r2SCAN+rVV10 predicts that a bilayer of GaSe-type GaInS2 (S-In-Ga-S from the bottom) on SnSe2 midway between AbC AccA and AbC BaaB stacking (sites lettered from the bottom, anions in capitals, strained to a common lattice) (remark: not checked against measurements) has an energy relative to AbC AccA stacking of 16.70 meV per unit cell, an interlayer spacing between the facing atomic planes of 3.259 Å and an electrostatic potential step (vacuum above minus below) of 324.4 mV.
r2SCAN+rVV10 predicts that a bilayer of GaSe-type Ga2SSe (S-Ga-Ga-Se from the bottom) on HfS2 midway between AbC AccA and AbC BaaB stacking (sites lettered from the bottom, anions in capitals, strained to a common lattice) (remark: not checked against measurements) has an energy relative to AbC AccA stacking of 17.75 meV per unit cell, an interlayer spacing between the facing atomic planes of 3.231 Å and an electrostatic potential step (vacuum above minus below) of 230.9 mV.
r2SCAN+rVV10 gives a bilayer of GaSe-type GaInSe2 (Se-Ga-In-Se from the bottom) on SnSe2 midway between AbC AccA and AbC BaaB stacking (sites lettered from the bottom, anions in capitals, strained to a common lattice) (remark: not checked against measurements) an energy relative to AbC AccA stacking of 18.30 meV per unit cell, an interlayer spacing between the facing atomic planes of 3.323 Å and an electrostatic potential step (vacuum above minus below) of -227.2 mV.